Simulation summary

* PdPt2Ti2 (space group P4/mbm): r²SCAN heat of formation -0.86 eV/atom
* SnSi4C3Ge2 (space group P3m1), neutral carbon antisite on the germanium site (site 1 of 2), 30 atoms per supercell, pure elements as reference: PET-OMAD-S (machine-learned potential) energy of formation -0.77 eV
* Hf6MoAl (space group I4/mmm): MACE-MPA-0 (machine-learned potential) heat of formation -0.09 eV/atom
* Ag2FeLa5 (space group Pbam): r²SCAN calculated bandgap energy 0.00 eV
* ZnSc3Ca3S8 (space group R-3m), tellurium replacing sulfur (6-fold site), 1 out of 16: PBEsol substitution energy 2.33 eV
* Al3Cu2 (space group P-3m1), rhenium replacing aluminum (6-fold site), 1 out of 18: r2SCAN+SOC DOS within ~0.4 eV of EF 0.308 states/eV per atom
* Cu3Au-type Mn3Sb, (111) facet, 4.3 Å thick film: r²SCAN net spin moment 2.87 μ_B/atom
* ScBi2SbTe6 (space group Pm), sheet, 1 layer: HSE06+D3 cleavage energy 0.24 J m⁻²